Calculated properties

- WPt12 (space group Im-3), (001) surface, 3.7 Å film: r²SCAN+D3(BJ) (remark: doubtful: it includes the strain energy of another functional's geometry) surface energy 2.5 J m⁻²
- Sc9Ga3O2 (space group P-3m1), point defect Va_Sc⁰ (14-fold site), 28-atom cell, from the pure elements: DFT (r2SCAN) defect formation energy 1.0 eV
- CsCl-type ScCo (110) surface, 13.0 Å film: TASK (remark: doubtful) vacuum work function 3.9 eV
- ScV2B6 (space group P6/mmm), neutral V vacancy, 27-atom cell: DFT-PBEsol DOS near E_F (about ±0.4 eV) 0.231 states/eV per atom
- ScVAu4 (space group P4/mmm), point defect Zn_Au (next to 5 Au, 4 Sc and 1 V), 1 in 16: hybrid DFT (HSE06) largest local magnetic moment (spin contribution) 2.470 μB
- TaTi7Si7Ge (space group Pm): DFT-PBEsol DOS near E_F (about ±0.4 eV) 0.594 states/eV per atom
- Y3Pt2Ni (110) surface (space group P4/mmm), 12.1 Å film: DFT-PBEsol surface energy 1.2 J m⁻²
- TiMo2VS8 (space group P3m1): v2-sregTM DOS near E_F (about ±0.4 eV) 0.214 states/eV per atom, degree of spin polarisation around E_F -21.64 %, largest local magnetic moment (spin contribution) 0.870 μB
- Cd2ZnSSe2 (space group Cmc2_1): DFT-PBEsol V/N 25 A^3/atom
- RuPt2Ni2Al5 (110) surface (space group P4mm), 6.4 Å film: HSEsol+SOC (remark: doubtful: it includes the strain energy of another functional's geometry) surface energy 1.8 J m⁻²
- wurtzite-stannite Cu2CdSiS4, point defect Sn_S (site 2 of 3), 1 in 16: hybrid DFT (HSE06) (remark: doubtful) computed maximum gap around the Fermi energy 0.761 eV [experiment: undoped Cu2CdSiS4 (orthorhombic, Pmn21): band gap 2.45 eV]
- Cs2PoI6 (space group Fm-3m), point defect Ta_Po, 1 in 4: hybrid DFT (HSE06) (remark: doubtful: it includes the strain energy of another functional's geometry) substitution energy E_sub -1.2 eV
- WFe5Al4 (space group P4/mmm): EAM (force field) lowest ω_opt(Γ) (< 0 if imaginary) 57.80 1/cm
- CsCuS (space group Cmcm), Se substituting for S, 1 in 12: hybrid DFT (HSE06) computed maximum gap around the Fermi energy 2.783 eV, computed energy gap between occupied and unoccupied states 2.783 eV
- Ba3HfSn2O9 (space group P-3m1): hybrid DFT (HSE06) computed maximum gap around the Fermi energy 4.421 eV, computed energy gap between occupied and unoccupied states 4.421 eV
- La3Cu2Sn2 (100) surface (space group Immm), 6.6 Å film: DFT-PBEsol magnetic moment 0.0 μB/atom